Ir2AuZn3 (P4/mmm), (101) surface, 11.6 Å film; r2SCAN+SOC; theoretical band gap 0.00 eV
tetragonal Sr2PtNi3Sb4 (strontium platinum nickel antimonide) (P-4m2, No. 115), V_{Sb}× (site 2 of 3), supercell size: 30 atoms, reference: pure elements; optB88-vdW (remark: doubtful: it includes the strain energy of another functional's geometry); defect formation enthalpy ΔHf 0.90 eV
monoclinic FSeZn (C2, No. 5), (100) surface, d_slab = 17.0 Å; r2SCAN+D3(BJ)-ATM; ionisation energy 5.90 eV
tetragonal LaRhC2 (lanthanum rhodium carbide) (P41, No. 76), Rh_{i}×, 32 atoms/cell; r2SCAN; maximum host-atom displacement 0.450 angstrom
Ru7B3 (P63mc), N substituting for B, 1 in 12; PBEsol; ΔE_sub 2.04 eV
rhombohedral Pt3Sn4 intermetallic (R-3m, No. 166), V_{Pt}× (next to 1 Pt and 7 Sn), 28-atom supercell, Sn-rich conditions; MS1 (remark: doubtful: it includes the strain energy of another functional's geometry); defect formation enthalpy ΔHf 0.69 eV
trigonal ordered Cs0.5Na2Li0.5Bi (P3m1, No. 156); PET-MAD-S 1.6+D3(BJ) (machine-learned potential); Debye temperature (elastic) 151.2 K
B3N2As (I-4m2); HLE16; theoretical minimum vertical band gap 1.669 eV
IrRh2Al3 (P4/mmm); r2SCAN+SOC (remark: doubtful: it includes the strain energy of another functional's geometry); heat of formation -1.11 eV atom⁻¹
monoclinic YSc4In3N8 (yttrium scandium indium nitride) (P2/m, No. 10), V_{In}× (site 2 of 2), 32 atoms/cell; HSE06; theoretical maximum bandgap in the neighbourhood of the Fermi energy 1.360 eV; theoretical electronic gap between occupied and empty levels 0.000 eV; largest single-site spin moment (m_max) 0.467 Bohr magnetons
hexagonal Sc3Pd2Zn3 intermetallic (P-62m, No. 189), (10-10) surface, d_slab = 11.9 Å; HISS+SOC; electronic density of states near the Fermi level (within about 0.2 eV) 0.611 states/eV per atom
monoclinic N3PSi4 (C2/m, No. 12); HSE06; strong-absorption onset (α = 10 μm⁻¹) 2.588 eV; reflectance at 589 nm 22.36 %; n at 589 nm 2.782; optical extinction coefficient at a wavelength of 589 nm 0.174; n at 193 nm 2.438; optical extinction coefficient at a wavelength of 193 nm 1.102